VW4C5 (space group P-6m2) by r2SCAN meta-GGA → heat of formation -0.17 eV atom⁻¹